{"compound": "Al10Fe2U(010) slab", "space_group": "Cmcm", "method": "r2SCAN", "work function Φ [eV]": 4.5}
{"compound": "Al3AuHf2(11-23) slab", "space_group": "R-3m", "method": "r2SCAN", "work function Φ [eV]": 4.2}